{"compound": "rhombohedral Zn₂Cd₂Te₃Se", "space_group": "R3m", "method": "Stillinger-Weber (force field)", "stiffness matrix element C44 [GPa]": 20.68, "highest Γ-point phonon frequency of the simulation cell [cm-1]": 291.0, "Poisson's ratio (Voigt–Reuss–Hill average)": 0.304, "longitudinal wave velocity of the polycrystalline aggregate [km/s]": 3.758, "transverse sound velocity vt of the polycrystalline aggregate [km/s]": 1.995, "θD^el [K]": 214.7}
{"compound": "trigonal Sn₂Zr₂S₇Se", "space_group": "P3m1", "method": "PET-OMat-S+D3(BJ) (machine-learned potential)", "stiffness matrix element C44 [GPa]": 9.84, "Poisson's ratio (Voigt–Reuss–Hill average)": 0.245}